First-principles data

When cubic Ta5Ti3 [Im-3m] is calculated with hybrid DFT (HSE06), the bulk modulus is 167 GPa.